| Compound | Space group | System | Functional | Remark | Result |
|---|---|---|---|---|---|
| Heusler GdAg₂In | - | [110], [001] shear strain component = +2.25% | DFT (PBEsol) | - | density of states within about 0.2 eV of the Fermi level 0.411 states/eV per atom; mean Fermi velocity 6.269 10⁵ m/s; spin polarisation near the Fermi level -24.31 %; largest spin moment on one atom 7.016 μB; energy relative to the unstrained cell 1.436 meV/atom; shear stress 0.976 GPa |
| tetragonal Nb₃MoCo₂Cu₂ | P4mm, #99 | - | DFT-LDA | - | density of states within about 0.2 eV of the Fermi level 1.042 states/eV per atom |
| orthorhombic TaW₃Ir₂ | Cmmm, #65 | - | DFT (r2SCAN) | - | density of states within about 0.2 eV of the Fermi level 0.424 states/eV per atom; shear modulus (Hill average) 78.92 GPa; Young's modulus (Hill average) 218.6 GPa; Poisson's ratio (Hill average) 0.385; longitudinal speed of sound in a polycrystal 4.621 km/s; transverse speed of sound in a polycrystal 1.999 km/s |
| hexagonal Sr₃Pt | P6₃22, #182 | - | DFT (PBEsol) | doubtful: the average over energy may be far from the value at the Fermi level itself, and can even change the other way | density of states within about 0.2 eV of the Fermi level 0.508 states/eV per atom |
| tetragonal CaAu₂Sn₇ | I4/mmm, #139 | - | hybrid DFT (HSE06) | - | density of states within about 0.2 eV of the Fermi level 0.413 states/eV per atom |
| TiPd2NiGe2 | P-4m2 | - | AM05 | - | density of states within about 0.2 eV of the Fermi level 1.101 states/eV per atom |
| Co2NiSn | P4/mmm | - | HSEsol | - | density of states within about 0.2 eV of the Fermi level 0.309 states/eV per atom; spin polarisation near the Fermi level 0.68 %; largest spin moment on one atom 1.903 μB |
| tetragonal CaAgPb₂ | P4/nmm, #129 | - | SOGGA | doubtful | density of states within about 0.2 eV of the Fermi level 0.541 states/eV per atom |
| HfFe2 | Fd-3m | spins tetrahedral | DFT-LDA | - | density of states within about 0.2 eV of the Fermi level 1.254 states/eV per atom; largest spin moment on one atom 0.747 μB; energy relative to the parallel start 44.64 meV per Fe atom |
| CsCl-type CoSi | Pm-3m | - | DFT (r2SCAN) | doubtful: the average over energy may be far from the value at the Fermi level itself, and can even change the other way | density of states within about 0.2 eV of the Fermi level 0.518 states/eV per atom |
| full-Heusler Co₂FeSi | - | [001], [110] shear strain component = +5.4% | DFT-LDA | doubtful: the average over energy may be far from the value at the Fermi level itself, and can even change the other way | density of states within about 0.2 eV of the Fermi level 1.336 states/eV per atom |
| tetragonal AuCu₂Li | I-4m2, #119 | +2.4% biaxial strain parallel to (110) | DFT (PBEsol) | - | density of states within about 0.2 eV of the Fermi level 0.265 states/eV per atom; mean Fermi velocity 9.751 10⁵ m/s; energy relative to the unstrained cell 9.445 meV/atom; mean in-plane stress, positive in tension 4.707 GPa |
| tetragonal HgGeBi₂ | I-42d, #122 | -0.8% axial strain in the [110] direction | mBEEF | - | density of states within about 0.2 eV of the Fermi level 0.176 states/eV per atom |
| Mn2CoAl3 | P4/mmm | -1.5% biaxial strain in the (001) plane | DFT (PBEsol) | - | density of states within about 0.2 eV of the Fermi level 0.449 states/eV per atom; spin polarisation near the Fermi level -25.07 %; largest spin moment on one atom 2.264 μB; magnetocrystalline anisotropy (positive for an easy axis) 0.105 meV/atom; magnetocrystalline anisotropy per volume (positive for an easy axis) 1.391 MJ/m³; orbital moment of the most magnetic element 0.027 μB |
| NaCu3S2 | R-3m | - | optB88-vdW | - | density of states within about 0.2 eV of the Fermi level 0.152 states/eV per atom |
| La4AsPTe2 | Pmm2 | -3% biaxial strain in the (001) plane | DFT (PBEsol) | - | density of states within about 0.2 eV of the Fermi level 0.329 states/eV per atom; energy relative to the unstrained cell 21.92 meV/atom; mean in-plane stress, positive in tension -4.096 GPa |
| tetragonal Ir₈Ge | I4/mmm, #139 | - | MS1 | - | density of states within about 0.2 eV of the Fermi level 1.149 states/eV per atom |
| hexagonal Mn₃Fe | P6₃/mmc, #194 | - | hybrid DFT (HSE06) | - | density of states within about 0.2 eV of the Fermi level 0.814 states/eV per atom |
| Os4FeGa5 | P4/mmm | +0.8% biaxial strain in the (110) plane | DFT (r2SCAN) | - | density of states within about 0.2 eV of the Fermi level 0.691 states/eV per atom; spin polarisation near the Fermi level -18.73 %; largest spin moment on one atom 2.199 μB |
| SnPt2SSe5 | P3m1 | -3.6% biaxial strain in the (0001) plane, other dimensions held | rev-vdW-DF2 | - | density of states within about 0.2 eV of the Fermi level 0.122 states/eV per atom; energy relative to the unstrained cell 37.64 meV/atom; mean in-plane stress, positive in tension -8.138 GPa |
| tetragonal ZrTa₂Fe₃ | P4/mmm, #123 | - | LDA (VWN) | - | density of states within about 0.2 eV of the Fermi level 0.860 states/eV per atom; spin polarisation near the Fermi level 55.49 %; largest spin moment on one atom 0.773 μB |
| rhombohedral NbMoSi₃C₅ | R3m, #160 | - | DFT (PBEsol) | - | density of states within about 0.2 eV of the Fermi level 0.411 states/eV per atom |
| tetragonal PdRuSi₂ | P4mm, #99 | - | DFT (PBEsol) | - | density of states within about 0.2 eV of the Fermi level 0.554 states/eV per atom; mean Fermi velocity 2.543 10⁵ m/s; elastic constant C11 217.9 GPa; elastic constant C12 230.7 GPa; elastic constant C13 162.8 GPa; elastic constant C33 290.0 GPa |
| tetragonal Mg₄GaPb₅ | P4/mmm, #123 | in the unit cell of Mg₄GaSn₅ | DFT (r2SCAN) | - | density of states within about 0.2 eV of the Fermi level 0.375 states/eV per atom |
| rhombohedral Hf₂AlN | R-3m, #166 | - | DFT (PBEsol) | - | density of states within about 0.2 eV of the Fermi level 0.336 states/eV per atom; mean Fermi velocity 4.985 10⁵ m/s |
| rhombohedral Sc₄FePd₂Zn | R-3m, #166 | - | DFT-LDA | - | density of states within about 0.2 eV of the Fermi level 0.620 states/eV per atom |
| FeCoPt5 | R3m | +1.5% uniaxial strain along [0001] | DFT (r2SCAN) | - | density of states within about 0.2 eV of the Fermi level 0.804 states/eV per atom; spin polarisation near the Fermi level -30.30 %; largest spin moment on one atom 3.214 μB |
| TiTaWCo | F-43m | - | DFT-LDA | - | density of states within about 0.2 eV of the Fermi level 0.494 states/eV per atom; mean Fermi velocity 2.986 10⁵ m/s |
| tetragonal Hf₅Te₄ | I4/m, #87 | +1% biaxial strain parallel to (001), zero out-of-plane strain | DFT (PBEsol) | - | density of states within about 0.2 eV of the Fermi level 0.527 states/eV per atom; energy relative to the unstrained cell 2.277 meV/atom; mean in-plane stress, positive in tension 1.757 GPa |
| rhombohedral La₄PTe₃ | R-3m, #166 | - | DFT-LDA | - | density of states within about 0.2 eV of the Fermi level 0.550 states/eV per atom |
| monoclinic WNi₂ | C2/m, #12 | - | hybrid DFT (HSE06) | - | density of states within about 0.2 eV of the Fermi level 0.505 states/eV per atom; shear modulus (Hill average) 101.3 GPa; Young's modulus (Hill average) 269.8 GPa; Poisson's ratio (Hill average) 0.332; longitudinal speed of sound in a polycrystal 5.406 km/s; transverse speed of sound in a polycrystal 2.712 km/s |
| tetragonal W₃Ru₂Ni | P4/mmm, #123 | - | hybrid DFT (HSE06) | - | density of states within about 0.2 eV of the Fermi level 0.624 states/eV per atom; shear modulus (Hill average) 131.7 GPa; Young's modulus (Hill average) 346.4 GPa; elastic constant C11 563.7 GPa; elastic constant C12 134.5 GPa; elastic constant C13 249.3 GPa |